Simulation summary

hydroxyl-terminated α-Al₂O₃(0001) at a bridging OH coverage of 15.3 nm⁻², Al atom (in CH3AlClO3; bonded to C and Cl, and to 3 O of the surface) of the adsorbed product of the step O-AlMeCl* + O3 → O-AlCl(CH2-OOOH)* (earlier: AlMe2Cl monomer binds at O-H and loses Me as CH4), coverage 0.73 per nm² / HSE06 ΔSCF on r2SCAN+rVV10 geometries (remark: its lab check passed, but had no case like this; its calibration, in a metal, may not carry over; the product may have lower forms) / core-level Al 2p3/2 binding energy (from the vacuum level of the adsorbate-free surface, calibrated to one measured line): 77.97 eV
the reaction TiI4* → TiI3* + I* on Si/Ti-terminated Ti5Si3(0001) / harmonic transition-state theory on rev-vdW-DF2 (remark: this method missed its lab check on barriers; the program warned about an electronic state; it probably has a faster way to split; no saddle, as the path falls straight to the products; further bonds break past the saddle) / log10 of the forward rate constant in s⁻¹ (200 °C): 13.0 / log10 of the forward rate constant in s⁻¹ (300 °C): 12.9 / log10 of the forward rate constant in s⁻¹ (400 °C): 12.8 / log10 of the backward rate constant in s⁻¹ (300 °C, per site at unit coverages): -6.4
4H-SiC, vacancy–sulfur complex (V_Si–S_C), in its lowest form at each charge / r²SCAN (remark: the spin is unsure; not checked against measurements) / relaxation volume (charge +1, Fermi level at the valence band top): 8.4 Å³ / relaxation volume (charge +1, Fermi level at the conduction band bottom): 8.7 Å³ / slope of the formation energy with tensile biaxial strain in the (001) plane (charge +1, Fermi level at the valence band top): -229 meV/% / slope of the formation energy with tensile strain under uniaxial stress along [100] (charge +1, Fermi level at the valence band top, minimum over orientations): -116 meV/% / slope of the formation energy with tensile strain under uniaxial stress along [100] (charge +1, Fermi level at the valence band top, maximum over orientations): -79 meV/%
HfN (space group #225), iridium diffusion by exchange with a vacancy, on N's site, paired with a vacancy of N / RPBE on r2SCAN geometries (remark: not checked against measurements) / solute-vacancy binding energy (positive if they attract): 0.02 eV